{"compound": "NaTiSi2O6", "space_group": "C2/c", "system": "(310) surface", "method": "r2SCAN", "E_surf [J/m2]": 1.16}
{"compound": "Ga2Li5SbSe8(001) slab", "space_group": "P-42m", "method": "r²SCAN+rVV10", "E_surf [J/m2]": 0.52}
{"compound": "PdRuSbTe3", "space_group": "P21", "system": "(001) surface", "method": "r²SCAN+rVV10", "E_surf [J/m2]": 0.63}
{"compound": "AlTi3(112) slab", "space_group": "I4/mmm", "method": "r2SCAN", "E_surf [J/m2]": 1.94}
{"compound": "AlGeO5Y(201) slab", "space_group": "Pbam", "method": "r2SCAN", "E_surf [J/m2]": 1.34}
{"compound": "Fe3Al3Si2", "space_group": "P-1", "system": "(010) surface", "method": "r2SCAN", "E_surf [J/m2]": 1.75}
{"compound": "Br2Cl4K2PbSn(10-1) slab", "space_group": "P21/m", "method": "r²SCAN+rVV10", "E_surf [J/m2]": 0.23}
{"compound": "Ge2O12SSe3(02-21) slab", "space_group": "R-3", "method": "r²SCAN+rVV10", "E_surf [J/m2]": 0.89}
{"compound": "BaY2Te4", "space_group": "I-42d", "system": "(112) surface", "method": "r²SCAN+rVV10", "E_surf [J/m2]": 0.59}
{"compound": "MnPaRu2(10-11) slab", "space_group": "R-3m", "method": "r2SCAN", "remark": "perhaps lowered by a distortion", "E_surf [J/m2]": 1.59}
{"compound": "O3TiZn(103) slab", "space_group": "C2/m", "method": "r2SCAN", "remark": "may be polar", "E_surf [J/m2]": 0.75}
{"compound": "HfNi12Zn3", "space_group": "Im-3m", "system": "(111) surface", "method": "r2SCAN", "E_surf [J/m2]": 1.99}
{"compound": "AsBePSi(010) slab", "space_group": "Cc", "method": "r2SCAN", "E_surf [J/m2]": 1.09}
{"compound": "Ir4SiTa(001) slab", "space_group": "P21/m", "method": "r2SCAN", "E_surf [J/m2]": 1.83}
{"compound": "BBiS3(0001) slab", "space_group": "R-3", "method": "r²SCAN+rVV10", "E_surf [J/m2]": 0.14}
{"compound": "Mo2O6Rh(210) slab", "space_group": "P42/mnm", "method": "r2SCAN", "E_surf [J/m2]": 1.15}
{"compound": "ordered Ba0.5Ca0.5H2(010) slab", "space_group": "P-1", "method": "r2SCAN", "E_surf [J/m2]": 0.43}
{"compound": "chalcopyrite GeMgSb2(112) slab", "method": "r²SCAN+rVV10", "E_surf [J/m2]": 0.59}
{"compound": "In5Te6(001) slab", "space_group": "C2/m", "method": "r²SCAN+rVV10", "E_surf [J/m2]": 0.38}
{"compound": "O11V2W2(001) slab", "space_group": "C2/m", "method": "r²SCAN+U+rVV10", "remark": "may be polar", "E_surf [J/m2]": 1.92}
{"compound": "Ac3Ge13Os4(118) slab", "space_group": "I-4m2", "method": "r2SCAN", "E_surf [J/m2]": 0.88}
{"compound": "Nb2S(10-13) slab", "space_group": "P63/mmc", "method": "r²SCAN+D4", "E_surf [J/m2]": 1.71}
{"compound": "Li4O5W(001) slab", "space_group": "C2/c", "method": "r2SCAN", "E_surf [J/m2]": 0.59}
{"compound": "FeMn4V5(10-11) slab", "space_group": "R-3m", "method": "r2SCAN", "E_surf [J/m2]": 2.49}